Computed values

| compound | case | method | remark | energy to replace one titanium atom with zinc using the elemental solids as reservoirs [eV] | energy of the impurity at this site relative to the same kind of site 4.6 Å deep (negative means more stable here) [eV] |
|---|---|---|---|---|---|
| Zn substituting for one Ti atom 0.6 Å beneath the Si/Ti-terminated (131) surface of C54 TiSi2 | c > b > a cell setting | BEEF-vdW on rescaled rev-vdW-DF2 geometries | the same calculation in rev-vdW-DF2 missed its lab check on pure metals | 2.26 | -0.89 |